Formula, Space group, Functional, Result
La₂SbTe, "P4/mmm, no. 123", r2SCAN+rVV10, density 6.40 g/cm³; energy above competing phases 0 meV/atom; cohesive energy 5.16 eV/atom; states at Fermi level 0.41 per eV per atom
Pr4Ru3Rh12Hg9B8, Cmmm, DFT (r2SCAN), density 11.27 g/cm³; energy above competing phases 28 meV/atom; states at Fermi level 0.34 per eV per atom
Sr4Fe4O11, Cmmm, r2SCAN+U, density 5.37 g/cm³; energy above competing phases -9 meV/atom
TcV₂, "Cmmm, no. 65", DFT (r2SCAN), density 8.24 g/cm³; energy above competing phases 31 meV/atom; cohesive energy 5.56 eV/atom; states at Fermi level 0.59 per eV per atom
Ta₅Ti₁₆LiC₁₄O₉, "P1, no. 1", DFT (r2SCAN), density 6.87 g/cm³; energy above competing phases 27 meV/atom; cohesive energy 7.21 eV/atom; states at Fermi level 0.29 per eV per atom
Y₇TiGeW₇O₃₂, "P1, no. 1", r2SCAN+U, density 7.03 g/cm³; energy above competing phases 87 meV/atom
Cs2TeSe4, C2/m, r2SCAN+rVV10, density 4.79 g/cm³; energy above competing phases -15 meV/atom; cohesive energy 2.90 eV/atom
Mg₉W₁₂O₂H₂S₂₄Cl₁₆, "P3, no. 143", DFT (r2SCAN), density 4.64 g/cm³; energy above competing phases 12 meV/atom; cohesive energy 4.72 eV/atom